First-principles data

AsGa2AlN4 (No. 6) by PET-MAD-S 1.6 (machine-learned potential) => volume 11.8 Å³ per atom